First-principles data

[DFT (r2SCAN)] CaCdNi5Zn5 (space group P3m1) (remark: doubtful: the cell and its end members may not have kept one structure): energy of mixing from Ca2Ni5Zn5 and Cd2Ni5Zn5 in the P-3m1 structure = 2.854 meV/atom